crystal	symmetry	system	method	remark	result
Fe2Pt3	Fdd2, no. 43	-	PET-OMat-S (machine-learned potential)	-	modulus of rigidity (Hill average) 37.75 GPa; Hill-averaged Young's modulus 106.6 GPa; Poisson's ratio (Hill) 0.411; aggregate compressional wave velocity V_P 3.980 km/s; transverse elastic wave velocity in the polycrystal 1.543 km/s; θ_D from elastic constants 213.1 K
AlAsGa2S3	Cm, no. 8	-	DFT-r2SCAN	-	bulk modulus B 45 GPa
Zr4GaSnN2	P-6m2	neutral Ga-on-Zr antisite (site 1 of 2), 32-atom cell	DFT-PBEsol	-	mean density of states in a window of roughly ±0.4 eV centred on E_F 0.413 states/eV per atom
Si10VW4	Fmmm, no. 69	-	r2SCAN+rVV10+SOC	-	mean density of states in a window of roughly ±0.4 eV centred on E_F 0.219 states/eV per atom
AuGa5Ti6	Immm, no. 71	(001) surface, 17.7 Å film	DFT (LDA)	-	mean density of states in a window of roughly ±0.2 eV centred on E_F 0.965 states/eV per atom
Ni3Rh2	Immm, no. 71	(001) surface, 6.4 Å film	DFT-r2SCAN	-	magnetization M 1.02 Bohr magnetons per atom
ZrNb5C5	P-1	Hf substituting for Nb (site 2 of 3), 1 in 15	DFT-r2SCAN	-	unit cell dimension a 4.548 Å; unit-cell edge length b 5.516 Å; lattice constant c 6.353 Å; mean dopant–neighbour distance over the 5 closest atoms 2.259 Å; relative change in mean atomic volume 0.633 %
La3PSe2	C2/m, no. 12	-	DFT-r2SCAN	-	mean density of states in a window of roughly ±0.4 eV centred on E_F 0.451 states/eV per atom
AgAlHg2Se4	I-42m, no. 121	(100) surface, 12.0 Å film	DFT-r2SCAN	-	E_surf 0.31 J/m^2
BeCu2SiTe4	I-42m, no. 121	Mn_Cu defect, 1 in 8	PBEsol+DMFT	-	maximum dynamically screened moment of a d shell in the paramagnetic state 4.759 μ_B; maximum short-time (τ = 0) d-shell moment 4.786 μ_B
Ag4Al3Ca2Mg	P-4m2, no. 115	Ga_Mg defect, 1 in 4	DFT-r2SCAN	doubtful	substitution energy E_sub -0.03 eV
Hf3O12SnZn4	P-1, no. 2	-	LAK	-	CBM effective mass 0.33 m_e
O8TaTiZr2	C222, no. 21	-	DFT-r2SCAN	-	largest local spin magnetic moment μ_spin 0.821 μ_B
AgEuFSe	-	(101) film, about 11 Å thick, with S for the outermost Se	DFT-HSE06	doubtful	E_vac − E_CBM 3.49 eV
In2Rh2Sn	P4/mbm, no. 127	(100) surface, 7.1 Å film	HISS+SOC	-	calculated bandgap 0.00 eV
Mg2NbO6Sc	R3, no. 146	P_O defect (site 1 of 2), 1 in 24	DFT-PBEsol	-	substitution energy E_sub 7.82 eV
AsGa4NP2	P3m1, no. 156	v_As^0 defect, 32-atom cell	DFT-HSE06	-	mean density of states in a window of roughly ±0.4 eV centred on E_F 0.085 states/eV per atom
rock-salt YSe	Fm-3m	-	DFT-r2SCAN	-	mean density of states in a window of roughly ±0.4 eV centred on E_F 0.496 states/eV per atom
BaTeS2	P4mm	-	DFT-r2SCAN	-	unit cell dimension a 5.190 Å; lattice constant c 4.234 Å; crystallographic density D_x 4.790 g/cm^3; mean nearest-neighbor separation 2.821 Å; mean S–neighbor distance (2 nearest neighbors) 2.656 Å
hcp In	P63/mmc	-	HSE03	-	mean density of states in a window of roughly ±0.4 eV centred on E_F 0.440 states/eV per atom
Al3CoSc2	P63/mmc, no. 194	(10-10) surface, 13.6 Å film	DFT (LDA)	doubtful: it includes the strain energy of another functional's geometry	E_surf 1.66 J/m^2
CaMgPd2Si2	P-3m1, no. 164	Pt_Pd defect, 1 in 18	optB86b-vdW	-	mean density of states in a window of roughly ±0.4 eV centred on E_F 0.411 states/eV per atom
Al4AsSb3	P3m1, no. 156	(11-20) surface, 10.6 Å film	DFT-r2SCAN	-	E_vac − E_CBM 3.81 eV
Pd5Cu3	Cmmm	neutral Pd vacancy (site 2 of 3), 32-atom cell	DFT-PBEsol	-	mean density of states in a window of roughly ±0.4 eV centred on E_F 0.941 states/eV per atom
TaRhNi2	Amm2	neutral C interstitial, 32-atom cell, from the pure elements	DFT-PBEsol	-	formation enthalpy 1.62 eV
HfTi4S4Se6	P3m1	Sb substituting for Ti (site 2 of 4), 25% Sb	WC	-	mean density of states in a window of roughly ±0.4 eV centred on E_F 0.390 states/eV per atom
InSn2Y2	P4/mbm, no. 127	(100) surface, 7.7 Å film	DFT-HSE06	-	calculated bandgap 0.00 eV
Mo4SSe5Te2	P1	-	DFT-HSE06	-	calculated largest energy gap near the Fermi level 1.105 eV; calculated E_gap (HOMO-LUMO) 1.105 eV
TiCo3Al2	P4/mmm	-	DFT-PBEsol	-	atomic volume 11.7 Å3/atom
C2PSnTa4	P-6m2, no. 187	(11-20) surface, 6.5 Å film	DFT-PBEsol	-	mean density of states in a window of roughly ±0.2 eV centred on E_F 0.479 states/eV per atom
GeSi4Sn3	Pmm2, no. 25	Ga_Si defect (site 3 of 3), 1 in 16	DFT-HSE06	-	mean density of states in a window of roughly ±0.4 eV centred on E_F 0.153 states/eV per atom
Zr3Nb2N5	C2/m	(100) surface, 13.8 Å film	r2SCAN+SOC	-	E_vac − E_F 4.54 eV